DFT results

At the DD-RSH-CAM level, interstitial Ta in In4AsP3 [P-43m] (an ordered alloy) shows a closest tantalum–phosphorus distance, charge state +4 of 2.42 Å, a closest tantalum–phosphorus distance, charge state +2 of 2.40 Å and a closest tantalum–phosphorus distance, charge state +1 of 2.40 Å.